Relaxed structures from a DFT study of the reaction (O)2ZrCl2* + H2O → (O)2ZrCl(OH)* + HCl (co-reactant's ligand exchange; following O-H* + ZrCl4 → O-ZrCl3* + HCl and then O-H* + O-ZrCl3* → (O)2ZrCl2* + HCl; the grafted Zr is bonded to two O and one OH of the surface) on amorphous SiO2 with 4.1 OH per nm²

They can include metastable forms, forms that only their symmetry keeps from distorting, and reference structures, such as a clean host or a free molecule. Many lattices were held, and may come from another functional. Learned potentials proposed many of the starting structures, and made any amorphous part.

A slab (1 Cl, 11 H, 61 O, 29 Si and 1 Zr atoms), relaxed in r2SCAN+rVV10 with the first 34 atoms held:
103
Lattice="12.0481 0 0 -0.1842 12.0409 0 0 0 27.5" pbc="T T F"
H 6.495 8.504 6
H 1.397 2.37 6.221
H 5.891 4.253 6.189
H 11.44 11.547 6.236
O 0.269 11.59 6.618
O 0.771 2.226 6.933
O 8.161 3.645 7.092
H 10.634 4.226 7.212
Si 6.606 3.958 7.436
Si 6.571 8.685 7.449
Si 0.771 0.764 7.654
O 7.192 10.182 7.744
H 2.94 4.14 7.884
Si 9.444 3.98 8.027
O 5.941 2.668 8.148
O 7.549 7.546 8.092
O 5.076 8.57 8.086
O 2.237 0.405 8.21
O 6.488 5.182 8.481
O 9.145 0.083 8.704
O 11.695 0.874 8.784
O 9.067 5.368 8.81
O 3.884 10.753 8.875
O 9.703 2.679 8.951
Si 7.654 6.183 8.968
Si 7.948 10.878 9
Si 3.326 0.06 9.346
Si 10.2 1.178 9.301
Si 4.285 9.267 9.312
O 8.806 9.659 9.647
O 2.968 8.441 9.835
O 6.863 11.426 10.101
O 5.329 9.28 10.562
O 2.308 11.819 10.685
Si 3.008 4.293 9.337
O 2.98 5.887 9.494
O 4.475 1.168 9.668
Si 5.373 2.522 9.681
O 4.385 3.754 9.988
O 1.808 3.573 10.165
O 7.303 6.417 10.529
Si 2.842 7.029 10.598
O 10.376 1.084 10.898
O 6.521 2.655 10.85
Si 9.217 9.464 11.201
O 1.413 6.799 11.342
O 10.741 9.908 11.425
O 11.739 3.264 11.594
O 4.129 7.047 11.6
Si 1.307 3.294 11.684
O 9.007 7.949 11.686
Si 7.139 11.498 11.709
O 9.078 3.183 11.787
Si 10.469 2.329 11.934
Si 7.649 7.1 11.942
Si 4.965 8.417 11.919
O 8.007 0.876 11.965
Si 7.641 2.438 12.019
Si 2.017 0.271 12.142
O 8.221 10.373 12.094
O 1.951 1.9 12.237
O 0.353 11.733 12.333
O 6.421 8.034 12.471
O 1.709 4.55 12.664
Si 11.508 10.463 12.729
Si 1.196 6.093 12.795
O 5.921 11.397 12.781
O 4.003 9.284 12.878
O 7.914 6.086 13.161
O 0.351 9.219 13.257
O 2.765 11.627 13.277
O 10.733 1.742 13.414
O 11.728 6.094 13.417
O 7.257 2.703 13.579
O 2.002 7.102 13.796
O 10.443 11.048 13.804
Si 3.386 10.299 13.978
Si 10.392 0.503 14.411
Si 1.223 8.424 14.375
Si 5.967 11.356 14.438
O 8.798 0.65 14.664
Si 8.176 6.62 14.69
O 9.675 7.307 14.664
Si 11.133 6.682 14.828
H 8.026 10.613 14.801
Si 7.605 1.755 14.881
O 2.312 9.487 14.899
O 7.117 10.313 14.935
O 4.568 10.767 14.958
O 6.312 0.794 15.069
H 7.074 8.587 15.078
O 7.089 7.631 15.272
O 0.138 7.783 15.417
O 8.232 5.342 15.643
O 11.31 0.535 15.723
O 10.94 5.43 15.92
O 8.029 2.62 16.16
H 11.729 4.969 16.247
H 11.331 1.312 16.305
Zr 9.101 4.12 16.856
Cl 11.239 3.034 17.55
O 8.432 4.661 18.562
H 7.707 5.175 18.925

A slab (1 Cl, 11 H, 61 O, 29 Si and 1 Zr atoms), relaxed in r2SCAN+rVV10 with the first 34 atoms held:
103
Lattice="12.0481 0 0 -0.1842 12.0409 0 0 0 27.5" pbc="T T F"
H 6.495 8.504 6
H 1.397 2.37 6.221
H 5.891 4.253 6.189
H 11.44 11.547 6.236
O 0.269 11.59 6.618
O 0.771 2.226 6.933
O 8.161 3.645 7.092
H 10.634 4.226 7.212
Si 6.606 3.958 7.436
Si 6.571 8.685 7.449
Si 0.771 0.764 7.654
O 7.192 10.182 7.744
H 2.94 4.14 7.884
Si 9.444 3.98 8.027
O 5.941 2.668 8.148
O 7.549 7.546 8.092
O 5.076 8.57 8.086
O 2.237 0.405 8.21
O 6.488 5.182 8.481
O 9.145 0.083 8.704
O 11.695 0.874 8.784
O 9.067 5.368 8.81
O 3.884 10.753 8.875
O 9.703 2.679 8.951
Si 7.654 6.183 8.968
Si 7.948 10.878 9
Si 3.326 0.06 9.346
Si 10.2 1.178 9.301
Si 4.285 9.267 9.312
O 8.806 9.659 9.647
O 2.968 8.441 9.835
O 6.863 11.426 10.101
O 5.329 9.28 10.562
O 2.308 11.819 10.685
Si 3.001 4.298 9.332
O 2.975 5.893 9.468
O 4.472 1.168 9.664
Si 5.361 2.524 9.674
O 4.377 3.757 9.986
O 1.799 3.584 10.158
O 7.338 6.418 10.543
Si 2.84 7.023 10.586
O 6.515 2.643 10.833
O 10.337 1.087 10.905
Si 9.213 9.476 11.208
O 1.411 6.798 11.321
O 10.708 9.999 11.453
O 11.732 3.258 11.575
O 4.143 7.018 11.568
Si 1.304 3.314 11.682
O 9.01 7.971 11.719
Si 7.111 11.482 11.698
O 9.042 3.175 11.786
Si 10.449 2.351 11.922
Si 4.96 8.395 11.905
Si 7.602 2.445 12.027
Si 7.665 7.089 11.975
Si 2.029 0.293 12.143
O 7.929 0.865 12.055
O 8.219 10.388 12.105
O 1.972 1.924 12.227
O 0.343 11.809 12.368
O 6.412 8.011 12.48
O 1.695 4.572 12.655
O 5.859 11.26 12.693
Si 1.179 6.12 12.79
O 3.942 9.245 12.828
Si 11.481 10.548 12.757
O 7.95 6.079 13.197
O 0.332 9.306 13.245
O 2.787 11.635 13.267
O 10.706 1.791 13.413
O 11.722 6.147 13.403
O 7.172 2.762 13.565
O 1.985 7.16 13.762
Si 3.372 10.27 13.943
O 10.422 11.148 13.868
Si 5.951 11.233 14.34
Si 10.307 0.614 14.433
Si 1.192 8.469 14.35
H 8.026 10.398 14.388
Si 8.241 6.555 14.749
O 8.751 0.846 14.779
O 9.73 7.211 14.755
O 7.176 10.28 14.832
O 6.191 0.702 14.87
Si 7.394 1.765 14.852
Si 11.229 6.64 14.91
O 2.279 9.531 14.884
O 4.592 10.625 14.925
H 7.102 8.504 15.112
O 7.136 7.557 15.327
O 0.118 7.895 15.401
O 8.272 5.272 15.717
O 11.206 0.834 15.782
O 11.441 5.52 16.029
H 11.113 4.604 16.08
H 11.575 0.063 16.22
O 7.379 2.567 16.235
H 10.748 2.372 16.617
O 10.291 3.216 16.79
Zr 8.5 3.915 17.056
Cl 7.917 4.41 19.303
